Simulation summary

tetragonal CeBi2Cu2O4S2 in I4/mmm / r²SCAN / on-site magnetic moment m_Ce 0.27 μ_B / on-site magnetic moment m_Cu -0.07 μ_B / on-site magnetic moment m_S -0.04 μ_B